First-principles data

Sn4GeSiO8 (P3m1)
functional: DFT-PBE
remark: doubtful: it includes the strain energy of another functional's geometry
formation energy: -1.4 eV/atom

tausonite (strontium titanium oxide), initialized in Pm-3m symmetry
functional: DFT-PBE
remark: doubtful: it includes the strain energy of another functional's geometry
formation energy: -3.1 eV/atom
expt.: formation enthalpy = -1672.4 kJ/mol (298 K)

TiPtAl2 (Pmn21)
functional: DFT-PBE
remark: doubtful: it includes the strain energy of another functional's geometry
formation energy: -0.7 eV/atom

TaNb3As2P2 (Pmm2)
functional: DFT-r2SCAN
formation energy: -0.9 eV/atom

ZrTiN2 (P-6m2)
functional: DFT-PBE
formation energy: -1.6 eV/atom

VAgK₂S₄ (Fddd, No. 70)
functional: PET-MAD-S 1.6 (machine-learned potential)
formation energy: -1.2 eV/atom

Pb₂Cu₅Mn₄Dy (P4/mbm, No. 127)
functional: DFT-PBE
formation energy: 0.1 eV/atom

ScAsGa₄Al₂N₈ (I4̄m2, No. 119)
functional: PET-OMAD-S (machine-learned potential)
formation energy: -0.7 eV/atom